DFT results

| crystal | space group | functional | Im ε_inter at ħω = 0.5 eV | Im ε_inter at ħω = 0.75 eV | Im ε_inter at ħω = 1 eV | Im ε_inter at ħω = 1.25 eV | Im ε_inter at ħω = 1.5 eV | Im ε_inter at ħω = 2 eV |
|---|---|---|---|---|---|---|---|---|
| Ca2Ru2SnSi | P4mm, #99 | r2SCAN | 8.2 | 22 | 37 | 16 | 18 | 15 |